DFT results

r²SCAN gives tetragonal AgMnY2 in P4/mmm, no. 123 an EFG Vzz (Ag) of -5.73 ×10²¹ V/m² and a ηQ(Ag) of 0.00.
r²SCAN gives monoclinic Ga4Rh2Y3 in C2/m, no. 12 (remark: metallic, and in good metals electrons carry most of the heat) a B/G of 2.41, a P-wave velocity VP of 4.52 km s⁻¹, a shear sound velocity of 2.34 km s⁻¹, a Debye sound velocity vD of 2.62 km s⁻¹, a Debye temperature θD of 288 K and a κ_min of 0.70 W/m·K.
r2SCAN+U predicts that triclinic Na4Cu(P3O9)2·4H2O in P-1, no. 2 has a magnetization of 0.026 T.
r2SCAN+rVV10 predicts that Tl2MnZr2Se6 in C2/m has a ⟨q_Bader⟩(Tl) of 0.61 e, a ⟨q_Bader⟩(Mn) of 1.19 e, a ⟨q_Bader⟩(Zr) of 2.05 e and a ⟨q_Bader⟩(Se) of -1.08 e.
r²SCAN predicts that Cu5O4(AsO4)2 in P-1 has a maximum local spin magnetic moment μ_spin within a sphere of 0.63 μ_B.
r²SCAN predicts that triclinic EuCsTe3O8 in P-1, no. 2 has a 5p orbital population per Cs atom (occupied states) of 5.9, a VBM-referenced center of mass of the occupied Cs 5p partial DOS of -6.54 eV, a 5d orbital population per Eu atom (occupied states) of 1.2, a VBM-referenced center of mass of the occupied Eu 5d partial DOS of -3.17 eV, a 4f orbital population per Eu atom (occupied states) of 6.2 and a VBM-referenced center of mass of the occupied Eu 4f partial DOS of -1.04 eV.
r2SCAN+rVV10 gives monoclinic Tl4OBrCl in P21/m, no. 11 a closest Tl–O contact distance of 2.32 angstrom, a closest Tl–Cl contact distance of 3.03 angstrom and a closest Tl–Br contact distance of 3.23 angstrom.
r²SCAN predicts that monoclinic Ca5Ge2N6 in C2/m, no. 12 has an average atomic basin volume of calcium from Bader analysis of 12.8 Å^3, an average atomic basin volume of germanium from Bader analysis of 9.7 Å^3 and an average atomic basin volume of nitrogen from Bader analysis of 18.4 Å^3.
r2SCAN+rVV10 predicts that Ba2ZnBi2 in Ibam has a bulk modulus B of 33 GPa.
r2SCAN+rVV10 gives hexagonal Bi2GaY6 in P-62m, no. 189 a closest Y–Ga contact distance of 2.95 angstrom and a closest Y–Bi contact distance of 3.20 angstrom.
r2SCAN+U predicts that triclinic NpEuBa2O6 in P-1, no. 2 has a V/N of 16.9 Å^3/atom.
r²SCAN gives monoclinic PaScNa2Se4 in P2/m, no. 10 an abs(m_spin) on Sc (SOC) of 0.23 μ_B and an abs(m_spin) on Pa (SOC) of 1.07 μ_B.
GW (G0W0 from HSE06) gives cubic Si7C in P-43m, no. 215 a computed band gap of 0.47 eV.
r2SCAN+rVV10 gives monoclinic La6SiSb2S3 in C2/m, no. 12 a density of states at the Fermi energy including spin-orbit interaction of 0.36 per eV per atom.
r²SCAN gives Ta3W2Rh in P4/mmm (remark: metallic, and in good metals electrons carry most of the heat) a B/G of 3.42, a P-wave velocity VP of 4.58 km s⁻¹, a shear sound velocity of 2.10 km s⁻¹, a Debye sound velocity vD of 2.37 km s⁻¹, a Debye temperature θD of 277 K and a κ_min of 0.75 W/m·K.
r2SCAN+U predicts that triclinic WScMg2O6 in P1, no. 1 has a bulk modulus B of 174 GPa.